Computed values

## a-SiO2 with a surface OH coverage of 4.1 per nm², H2O adsorbed on a full inhibitor layer of pivalic acid (bound by tBuCOOH + OH* → C5H9O2* + H2O; 2.8 per nm²), supercell area 1.45 nm², p_gas = 10 Pa
transition-state theory on HSE06-D3(BJ)//r²SCAN+rVV10 results
remark: r2SCAN+rVV10 missed its lab check on layers' densities and losses; one patch of a glass that a learned potential made; the slab has a lower form
log10 of the equilibrium fractional coverage of the molecular (non-dissociated) precursor state at 250 °C, ignoring its reactions: -6.5